amorphous InGaZnO4 (cooled at 3 K/ps), In atom (bonded to 5 O at 2.10 to 2.27 Å), defect-free, quenched sample 5 / r2SCAN meta-GGA (remark: such values missed their lab check, which had only other elements; a learned potential made the glass; the sign means little, as η is near 1) / quadrupole coupling C_Q of ¹¹⁵In 129 MHz / field-gradient asymmetry η 0.98